Task: estimate the DFT-LDA result for Al7Ga (space group R-3m, No. 166).
Answer: DOS within ~0.4 eV of E_F 0.379 states/eV per atom

Task: estimate the PBE+D4 result for pyrite-type AuSb2.
Answer: DOS within ~0.4 eV of E_F 0.403 states/eV per atom

Q: What does DFT (PBE) give for C substituting for As in GaAlNAs (space group P3m1) (11.1% C)?
A: The DOS within ~0.4 eV of E_F is 0.136 states/eV per atom.

Task: estimate the r2SCAN meta-GGA result for a neutral Ti interstitial in Ti2NbHfO8 (space group P1, No. 1) (cell size N_atoms = 36).
Answer: DOS within ~0.4 eV of E_F 0.350 states/eV per atom

Task: estimate the DFT (PBEsol) result for Cr replacing vanadium in VWC2 (space group Pmm2, No. 25) (25% Cr substitution) (remark: doubtful).
Answer: DOS within ~0.4 eV of E_F 0.521 states/eV per atom

Q: What does optB88-vdW give for a neutral interstitial Cu atom in Si2CGe (space group P3m1, No. 156) (cell size N_atoms = 32)?
A: The DOS within ~0.4 eV of E_F is 0.151 states/eV per atom.

Task: estimate the DFT (PBE) result for B replacing C (site 2 of 2) in Si3CGe2 (space group Cm, No. 8) (25% B substitution).
Answer: DOS within ~0.4 eV of E_F 0.115 states/eV per atom

Task: estimate the r2SCAN meta-GGA result for MgAuY (space group P-62m, No. 189).
Answer: DOS within ~0.4 eV of E_F 0.762 states/eV per atom